formula; system; functional; remark; ²⁹Si isotropic hf coupling (Axx + Ayy + Azz)/3 [MHz]; b(²⁹Si) (A∥ = a + 2b) [MHz]
Si-I; Sc(i), charge 0, spin 3/2, about Td symmetry, nucleus: Si with 4 Si at 2.35 to 2.36 Å, 8.06 Å from the atom with the most spin, mean of 24 alike; PBEsol on HSE06 geometries; "the ground state is unsure; sensitive to the k-mesh; the isotropic part lacks core polarization"; -4.63; -0.06